First-principles data

Within MACE-MPA-0 (machine-learned potential), MnNi5AlGa in #42 is found to have an excess enthalpy over a mechanical mixture of I4/mmm MnNi5Ga2 and I4/mmm MnNi5Al2 of -1.934 meV per atom.